DFT results

Task: estimate the HSE06 on r2SCAN geometries result for an In atom (bonded to 5 O; to 6 O without the defect; 2.49 Å from the defect) at an O vacancy (charge 0; the missing O was bonded to 3 In and 1 Zn; nearest metals In at 1.7 Å, Zn at 2.0 Å, In at 2.5 Å, In at 2.9 Å and In at 2.9 Å) in amorphous InGaZnO4 of low density (5.53 g/cm³) (remark: such values missed their lab check, which had only other elements; a learned potential made the glass).
Answer: ¹¹⁵In C_Q 233 MHz